Simulation summary

crystal; theory; remark; O adsorbate energy [eV]
(111) surface of copper strained by +1% and held at 300 °C under a pressure of 3000 Pa; RPBE; counted from water less hydrogen; 0.99